DFT results

We ran optB86b-vdW on the zinc-blende indium phosphide(110) surface [F4̄3m] (12.5 Å film) (remark: doubtful: it includes the strain energy of another functional's geometry) and found that its γ_surf is 0.8 J/m^2. Experimentally, it has a surface energy of 0.86 J/m² ((110) face, fracture surface energy).
We ran r²SCAN+D3(BJ) on a free-standing 2D crystal of H₄CdZnO₄ [P2/m] (2 layers) and found that its CBM depth below vacuum is 1.5 eV.
We ran SevenNet-0 (machine-learned potential) on the w-indium nitride(101̄0) surface (9.2 Å film) and found that its γ_surf is 1.1 J/m^2.
When YSc₂N₃ [P3̄m1] is calculated with PET-OMat-S (machine-learned potential), the elastic stiffness coefficient c44 is 132.0 GPa.
When the (010) surface of Na2CuO2 [Immm] (6.8 Å film) is calculated with DFT (PBE), the work function is 3.1 eV.
When the (010) face of tantala (Ta₂O₅) [Cmmm] (13.1 Å film) is calculated with r2SCAN meta-GGA, the CBM depth below vacuum is 4.5 eV. Experimentally, Ta2O5 (phase not stated) has an electron affinity of 3.3 eV.
When the (110) surface of MnNiAl2 [P4/mmm] (3.9 Å film) is calculated with rev-vdW-DF2, the N(E) within ~0.2 eV of EF is 0.674 states/eV per atom, the spin polarization near the Fermi level is 21.77 % and the maximum atom-resolved spin moment is 2.271 Bohr magnetons.
When a free-standing 2D crystal of niobium disulfide (NbS₂) is calculated with DFT (PBEsol) (remark: doubtful), the N(E) within ~0.4 eV of EF is 0.674 states/eV per atom.